[PET-OMat-S+D3(BJ) (machine-learned potential)] NaBe2Zn2P3 (space group R3m), R3m order with 50% unlike pairs: energy per atom referenced to the R-3m-ordered phase with 67% unlike pairs = -16.25 meV per atom